Calculated properties

Formula & Space group & Theory & Result \\
\hline
AgAl2Se4 & P-42m & AM05 & formation energy -0.55 eV per atom \\
NaIBr$_6$ & P$\bar{1}$, no. 2 & MGGAC & electron effective mass 1.05 electron masses \\
Ru7Al3 & C2/m & r2SCAN & volume 13.6 Å³ per atom \\
PbZrN2 & R-3m & LDA & bulk modulus 172 GPa \\